Task: estimate the DFT-r2SCAN result for an indium dopant on a mercury site in a sheet of mercury diiodide (HgI2) (1 out of 8).
Answer: work function 4.75 eV